DFT results

Crystal	Space group	System	Method	Remark	Formation energy [eV]
SnPb2SiGe4	Amm2	neutral Sn-on-Pb antisite, 32-atom cell, from the pure elements	PBE	-	-0.5
SrAl4	I4/mmm	neutral aluminum vacancy (4-fold site), aluminum-rich, 45 atoms/cell	PET-OMat-S (machine-learned potential)	-	1.0
NbSiC2	P63mc	neutral niobium vacancy, 32-atom supercell, elemental reference states	TPSS	doubtful: it includes the strain energy of another functional's geometry	3.2
NbO2	I41/a	neutral hydrogen interstitial, oxygen-rich, 24 atoms/cell	rSCAN	doubtful: it includes the strain energy of another functional's geometry	1.0
TaP4	C2/c	neutral phosphorus vacancy (next to 3 P and 1 Ta), tantalum-rich, 30 atoms/cell	SevenNet-0 (machine-learned potential)	-	0.8
ordered Ga0.75Al0.25P	P-4m2	neutral fluorine interstitial, 32-atom supercell, elemental reference states	PBE	-	-1.8
Al8P3As5	Cm	neutral As-on-P antisite (site 2 of 3), 32-atom cell, from the pure elements	PBE+D4	doubtful: it includes the strain energy of another functional's geometry	0.3
Pb4SSeTe2	Pmm2	neutral antisite sulfur on the tellurium sublattice (site 1 of 2), 32-atom supercell, elemental reference states	PBE	doubtful: it includes the strain energy of another functional's geometry	-0.2